compound	case	functional	remark	result
nitrogen incorporated in place of oxygen in an amorphous oxide of In, Ga and Zn in the atomic ratio 1:3:2	charge -1, as a nitride ion, with N bonded to Ga at 1.85 Å, In at 2.04 Å, Zn at 2.07 Å, In at 2.09 Å	DFT-r2SCAN	a learned potential made the glass	highest harmonic vibrational frequency of the defect atoms (host fixed) 775 cm-1; atoms-in-molecules (AIM) charge on that nitrogen atom -1.56 e
reaction Ru(cymene)(chd)* → Ru(cyclo[CH2CHCHCHCHCH])(cymene)* + H* on Ru(10-15)	chd: 1,3-cyclohexadiene, cymene: p-cymene	harmonic transition-state theory on RPBE//rev-vdW-DF2	-	log10 of the forward rate coefficient in s⁻¹ at 200 °C 11.8; log10 of the forward rate coefficient in s⁻¹ at 300 °C 11.9; log10 of the forward rate coefficient in s⁻¹ at 400 °C 12.1; 300 °C reverse rate constant per site at unit coverages, log10(k/s⁻¹) 6.2; base-10 logarithm of the reactive sticking coefficient at 300 °C 0.0